Calculated properties

Compound & Symmetry & System & Functional & Remark & Result \\
\hline
hydroxylated α-Al2O3(0001) surface with 15.3 bridging OH groups per nm² & - & C atom (in a molecule with no bond to the surface; bonded to 2 H and 2 C; one of 2 alike) of intact adsorbed (benzene)(1,3-cyclohexadiene)ruthenium, surface coverage 0.73 nm⁻² & PBEsol ΔSCF on r2SCAN+rVV10 geometries & not checked against measurements & core-level C 1s binding-energy shift (relative to C bonded to 2 H and 2 C in gaseous Ru(C6H6)(chd)) -0.74 eV \\
clean In0.5Ga0.5As(110) & - & surface Ga atom (bonded to 3 As, and to N of the adsorbate; 0.6 Å below the adsorbate-free surface's top heavy atom) beside intact adsorbed aniline, surface coverage 0.69 nm⁻² & PBEsol ΔSCF on r2SCAN+rVV10 geometries & its lab check passed, but had no case like this; the alloy is an ordered stand-in; its calibration, in a metal, may not carry over & E_B(Ga 2p3/2) (adsorbate-free surface E_vac = 0, calibrated to one experimental line) 1121.69 eV \\
HfO2/SiO2 on Si(001) & - & Si atom (bonded to 4 Si at 2.36 to 2.38 Å; 5.6 Å from the defect's centre; 1.7 Å into the Si from the Si/SiO2 interface at the channel's upper face) at interstitial H (charge 0; spin moment 1 μB; 1.4 Å into the amorphous SiO2 from the Si/SiO2 interface at the channel's upper face) in a stack & PBEsol ΔSCF on HSE06 geometries & atoms' shifts narrowly missed their lab check; one small model of the interface; the mean of any spin-split line; the frozen core made Si's shifts 12% too large in test molecules & Si 2p core-level binding-energy shift ΔE_B from the average peak position inside the pristine silicon -0.08 eV \\
InAl7N8 & Cm & Sr on In's site, an ordered alloy & DFT (r2SCAN) & - & Q_Bader(Sr), q = +1 1.43 e; Q_Bader(Sr), q = -1 1.37 e \\
protonolysis reaction W(CH3)4(OH)2(g) + H2O(g) → W(CH3)3(OH)3(g) + CH4(g) & - & - & ωB97M-V//ωB97X-D3(BJ) & - & κ_Eck at 100 °C for the highest-lying TS 3.2; κ_Eck at 200 °C for the highest-lying TS 2; κ_Eck at 300 °C for the highest-lying TS 1.6; κ_Eck at 400 °C for the highest-lying TS 1.4 \\
wurtzite GaN & - & complex of S on the N site and a Ga-site vacancy, charge 0, spin 1, about C1 symmetry, nucleus: Ga with 4 N at 1.92 to 1.95 Å, 1.93 Å from the atom with the most spin & PBEsol on HSE06 geometries & - & ⁶⁹Ga nuclear quadrupole coupling eQV_zz/h 11.3 MHz; atomic spin population (Voronoi partitioning) -0.002 electrons \\
clean 2×1-reconstructed diamond(001) & - & neutral Ge atom on C's site, 1.01 nm² supercell & r2SCAN+rVV10 & includes a rearrangement of the surface & average bond length between Ge in the outermost atomic layer and its host neighbors 2.07 angstrom \\
monoclinic HfO2(-111), hydroxylated with 2.3 nm⁻² terminal OH, 2.3 nm⁻² bridging OH and 2.3 nm⁻² H2O & - & reaction O-H* + ZnEt2 → O-ZnEt* + C2H6 (first ligand exchange), 1.31 nm² supercell & rev-vdW-DF2//r2SCAN+rVV10 & not checked against measurements & reactant adsorption energy (negative if bound) -0.60 eV; E(separated products, best site found) − E(separated reactants) -1.56 eV \\
intermediate of the gas-phase silylation Ni(CH2CHCH2)Cp + Si2Cl6 → Ni(SiCl3)Cp + SiCl3CH2CHCH2 & - & spin singlet, Ni-C retained and Ni-Si formed, other reacting bonds absent & ωB97X-D3(BJ) & - & ΔS(298 K, 1 bar) relative to separated reactants -190.0 J/(mol K); bond length d_Ni–Si of the additional bond between the two reacting species 2.20 angstrom; Mayer bond index of the additional Ni–Si bond joining the two reactants 0.80; net Hirshfeld charge on the first reactant moiety 0.14 e \\
monoclinic ZrO2 & P21/c & Ca on Zr's site next to N on O's site, in its lowest form at each charge & hybrid DFT (HSE06) & not checked against measurements & defect relaxation volume in charge state +2 at E_F = E_VBM 12.6 Å^3; relaxation volume (charge state +2, electron reservoir at the CBM) 11.4 Å^3 \\
reactant complex of the gas-phase reaction Al(CH3CH(CH3)O)(CH3)2 + SiCl(OSiH3)3 → Al(CH3CH(CH3)O)(CH3)Cl + Si(CH3)(OSiH3)3 & - & singlet; second reactant: a molecular model of a chloride; surface modeled: silica & PBE0-D3(BJ)//ωB97X-D3(BJ) & not checked against measurements & ΔH_298 with respect to the isolated reactants -97.4 kJ mol⁻¹ \\
an O vacancy holding one H in amorphous In-Sn-Zn oxide (In:Sn:Zn = 3:1:2) & - & mean over sites & HSE06 + transition-state theory with r2SCAN prefactors & a learned potential made the glass; not checked against measurements; in r2SCAN it would probably ionise first at some sites & base-10 logarithm of the transition-state-theory rate (per second) for metal-bound H to hydroxyl conversion over the lowest barrier, q = +1, 100 °C -1.5; base-10 logarithm of the transition-state-theory rate (per second) for metal-bound H to hydroxyl conversion over the lowest barrier, q = +1, 250 °C 2.7 \\
non-crystalline Ga-Zn oxide of metal composition Ga:Zn = 2:1 & - & O atom (neighbours Ga at 1.78 Å (which has 4 O), Ga at 1.79 Å (4 O)), quenched sample no. 4, free of defects, convolved with a 1 eV broadening function, energies calibrated on the observed peak of ZnO & r2SCAN with half a core hole & such values missed their lab check; a learned potential made the glass & oxygen K-edge XAS onset (0.25 Mb cross-section threshold) 531.88 eV; intensity-weighted mean energy of the O K-edge absorption (528–548 eV) 538.94 eV; oxygen K-edge absorption peak energy (1st of 4 peaks) 534.4 eV; O K-edge XAS peak position (peak 2 of 4) 537.5 eV; energy of the 3rd of 4 peaks in the O K-edge XAS spectrum 540.8 eV; O K-edge XAS peak position (4th of 4 peaks) 545.2 eV \\
structurally distorted (100)-oriented cubic TaN with a bare surface & - & surface Ta atom (bonded to 5 N, and to N of the adsorbate; 0.3 Å below the adsorbate-free surface's top heavy atom; Ta-N 2.21 to 2.48 Å, Ta-adsorbate N 1.99 Å; one of 2 alike) beside reacted W(NtBu)2(NMe2)2 (split into C10H24N3W (on N and Ta) and C2H6N (on Ta)), surface coverage 0.65 nm⁻² & PBEsol ΔSCF on r2SCAN+rVV10 geometries & its lab check passed, but had no case like this; the thin slab distorts; the surface is metastable, as it has a lower form; the slab is probably too thin, so it may be 0.4 eV off; its calibration, in a metal, may not carry over; other products may be lower & Ta 4f7/2 binding energy (referenced to the Fermi level, calibrated to one measured line) 23.90 eV \\
α-cristobalite SiO2(101) with 4.9 single silanols per nm² & - & band of the rock of CH3 bonded to C (the highest in wavenumber of 3 such; one mode per cell) at the reacting site after the step O-HfCl3* + iPrOH → O-HfCl2(OiPr)* + HCl (earlier: HfCl4 binds at O-H and loses Cl as HCl), 1.6 nm² cell & rev-vdW-DF2 & such values missed their lab check in r2SCAN+rVV10; the product may have lower forms & harmonic frequency ω 1150 cm^-1 \\
gas-phase protolysis Cu(dmap)2 + CH3CH(CH3)OH → Cu(CH3CH(CH3)O)(dmap) + Hdmap & - & Hdmap: 1-dimethylamino-2-propanol, dmap: 1-dimethylamino-2-propoxide & transition-state theory with Eckart tunneling on ωB97M-V//ωB97X-D3(BJ) & this method missed its lab check on rates; in ωB97M-V at 300 °C it's limited by the products' separation, so only an upper bound; overstated, as the saddle lies below the reactants & base-10 logarithm of the high-pressure-limit probability of reaction per collision at 100 °C -10.7; base-10 logarithm of the high-pressure-limit probability of reaction per collision at 200 °C -8.2; base-10 logarithm of the high-pressure-limit probability of reaction per collision at 300 °C -6.7; base-10 logarithm of the high-pressure-limit probability of reaction per collision at 400 °C -6.3 \\
NH2/NH-terminated β-Si3N4(0001) with 6.0 NH2 nm⁻² and 6.0 NH nm⁻² & - & C atom (in a molecule with no bond to the surface; bonded to 2 H, N and C) of intact adsorbed (3-aminopropyl)triethoxysilane, surface coverage 0.67 nm⁻² & PBEsol ΔSCF on r2SCAN+rVV10 geometries & its lab check passed, but had no case like this & E_B(C 1s) (adsorbate-free surface E_vac = 0, calibrated to one experimental line) 289.97 eV \\
otherwise clean GaP(110) & - & reaction H* + H* → H2(g) (recombinative desorption) at two top atoms that face each other across a trough (Ga-H and P-H), 1.25 nm² cell & transition-state theory on RPBE//r2SCAN+rVV10 & r2SCAN+rVV10 missed its lab check on barriers & log10 of the first-order rate constant for barrier crossing in 1/s at 400 °C 8.4; log10 of the first-order rate constant for barrier crossing in 1/s at 550 °C 9.3; log10 of the first-order rate constant for barrier crossing in 1/s at 700 °C 9.9 \\
wurtzite AlN & P63mc & Ag on Al's site, net spin 3 μB at charge +1 and 2 μB at charge 0 & hybrid DFT (HSE06) & such values missed their lab check & photoluminescence linewidth at 0 K for recombination of a conduction-band electron with the defect in charge state +1 0.45 eV \\
the aqueous cleavage of the Ga-P bond of GaCl2(H2O)-PH2 (a cluster model of GaP) by H3PO4 & - & 3 further explicit waters, etchant at 1 mol/L, a path on which the metal first binds the new group & ωB97M-V/C-PCM//B3LYP-D4 & this method missed its lab check; in ωB97M-V/SMD it lies below a neighboring minimum, so is no barrier from that side; includes the metal's uptake of water; the metal may hold too few waters & G_rel of the 3rd TS (Ga-P bond-breaking step, T = 25 °C, zero at isolated reactants) -11.0 kJ mol⁻¹ \\
amorphous In-Ga-Zn oxide (In:Ga:Zn = 3:2:1) & - & Ga atom (bonded to 4 O; 3.81 Å from the defect) at an O vacancy (charge 0; the missing O was bonded to 2 In, 1 Ga and 1 Zn; nearest metals Zn at 1.5 Å, Ga at 1.7 Å, In at 2.2 Å, In at 2.7 Å and In at 3.2 Å) & HSE06 on r2SCAN geometries & such values missed their lab check; a learned potential made the glass; the sign means little, as η is near 1 & C_Q (e²qQ/h) of ⁷¹Ga -17.4 MHz \\
transition state of the gas-phase protolysis Hf(N(CH3)2)4 + H2O2 → Hf(N(CH3)2)3(OOH) + HN(CH3)2 & - & singlet PES & ωB97X-D3(BJ) & - & breaking Hf–N bond length 2.21 angstrom; Hf-N Mayer bond order (breaking bond) 0.65; breaking H–O bond length 1.21 angstrom; H-O Mayer bond order (breaking bond) 0.55; length of the forming Hf–O bond 2.34 angstrom; Mayer bond order of the forming Hf-O bond 0.42 \\
SnAu & P6_3/mmc & cleavage fracture on (10-10) planes, NiAs structure type, 1.26 Å gap between the cut planes, Sn termination on both surfaces & RPBE on rescaled r2SCAN geometries & not checked against measurements & ideal work of separation to form two surfaces relaxed with (1×1) periodicity 0.772 J m⁻²; rigid decohesion energy (sum over both surfaces, no relaxation) 0.855 J m⁻²; maximum traction under rigid separation (estimated at the r2SCAN peak-traction opening) 6.41 GPa \\
non-crystalline In-Ga oxide of metal composition In:Ga = 2:1 & - & O atom (bonded to 3 In and 1 Ga at 1.90 to 2.52 Å), quenched structure 7, no defects & LAK on r2SCAN geometries & such values missed their lab check; a learned potential made the glass; the sign means little, as η is near 1 & C_Q(¹⁷O) 3.00 MHz \\